First-principles data

TiMoC (space group P3m1, No. 156); GGA-PBEsol; minimum optical phonon frequency ω<sub>min</sub> at the Γ point (imaginary modes negative) 179.7 1/cm
BaCu<sub>2</sub>S<sub>2</sub> (space group I4/mmm, No. 139), +3% equibiaxial strain in (001); GGA-PBEsol; minimum optical phonon frequency ω<sub>min</sub> at the Γ point (imaginary modes negative) 69.39 1/cm